DFT results

With HSE06 on r2SCAN+rVV10 geometries, we obtain for an unsupported 8-cation-layer (101) slab cleaved from ferroelectric o-ZrO2 (Pca21) (bulk P ∥ c, 1 × [substitutional N_O on the +P face, H⁺(ads) on the −P face] per 37 Å² cell) (remark: not checked against measurements; the bare film is only metastable; sensitive to the arrangement of H) a change in ionisation energy from the bare film (from the bulk band edge, mean of both faces) of -0.57 eV. With one-shot HSE06 on r2SCAN+rVV10 orbitals and geometries, we obtain for an unsupported 10-cation-layer (111) slab cleaved from ferroelectric o-HfO2 (Pca21) (polar axis [001], coverage of 4 H2O per 45 Å² on each face, with 1 H⁺ per 45 Å² shifted from the positive face to the negative face) (remark: not checked against measurements; some molecules are loosely bound and turn easily; sensitive to the arrangement of H) a change in ionisation energy from the bare film (from the bulk band edge, mean of both faces) of -1.67 eV. With r2SCAN+rVV10, we obtain for an unsupported 8-cation-layer (101) slab cleaved from ferroelectric o-Hf0.5Zr0.5O2 (Pca21) (peroxo species formed by adding 1 O to each surface of a 37 Å² cell, c-axis polarization, Hf and Zr occupying alternate cation planes) (remark: not checked against measurements; the bare film is only metastable; it may have no barrier to the lower form; only metastable) a change in ionisation energy from the bare film (from the bulk band edge, mean of both faces) of 0.74 eV.